DFT results

At the r2SCAN level, HfO2: monoclinic HfO2 with 1 F, 3 O and 1 Si added, and 1 Hf removed, in charge state −1, structure 520d21 shows an E − E_start of -2.88 eV.
At the r2SCAN level, Ca6AlSbO2 [P4/mmm] shows a magnetization M of 0.00 μB/atom.
At the r2SCAN level, NiLaP [No. 109] shows a magnetization M of 0.00 μB/atom.
At the HSE (33% exact exchange) level, GaN, doped with 10^17.3 cm⁻³ Mg and 10^19 cm⁻³ In, grown at 1400 °C with anion share 1 and 10^0 bar of hydrogen, annealed at 850 °C (remark: hydrogen from H2 or its compound with the anion, whichever gives it the lower chemical potential) shows an acceptor binding energy of 0.461 eV.